Calculated properties

Hf/diamond(001) stack; DFT-r2SCAN; γ_int 1.80 J/m²
Ni(111) on ZnTiO3(0001) (ilmenite structure); r2SCAN+rVV10 with HSE06 band edges; n-type SBH 2.03 eV
hexagonal Ru7B3(0001)/rhombohedral Bi2Se3(0001) junction; r2SCAN+rVV10; minimum distance across the interface d_min 2.47 angstrom; dipole-induced potential shift at the interface -0.29 eV
Zr3Au/InGaP2(110) stack; r2SCAN with HSE06 band edges (remark: this method failed its lab check); n-type SBH 0.70 eV; p-type SBH 1.03 eV
a-Ba0.7Sc0.3O1.15/GaN gate stack; r2SCAN with hybrid band edges (remark: a learned potential made the glass; this method failed a lab check: barrier for electrons); conduction-band offset ΔE_c (insulator relative to the semiconductor) 0.993 eV
rhombohedral InBO3(10-14)/cubic YN(100) junction; r2SCAN+rVV10; work of separation per unit area 0.87 J/m²; minimum distance across the interface d_min 2.31 angstrom; dipole-induced potential shift at the interface 1.29 eV
YIn3/In2AsP(001) stack; DFT-r2SCAN; γ_int 0.06 J/m²
P6/mmm YSi2(11-20) on I4/m Ga2Te5(100); r2SCAN+rVV10 with HSE06 band edges (remark: this method failed a lab check: a barrier's change between two metals on one substrate); n-type SBH 1.22 eV; p-type SBH 0.27 eV
film of RuAl(110) on MoO3(100); r2SCAN+rVV10; equilibrium interfacial distance d_0 1.37 angstrom
hexagonal Ti(10-11)/tetragonal Mn3Ga(112) junction; r2SCAN+rVV10; minimum distance across the interface d_min 2.41 angstrom
orthorhombic NiGe(001)/monoclinic Te2O5(001) junction; r2SCAN+rVV10; minimum distance across the interface d_min 1.85 angstrom; dipole-induced potential shift at the interface -1.02 eV
Fm-3m TaN(100) on P63/mmc BaAgP(10-10); r2SCAN+rVV10 with HSE06 band edges (remark: this method failed a lab check: a barrier's change between two metals on one substrate); n-type SBH 0.30 eV; p-type SBH 0.43 eV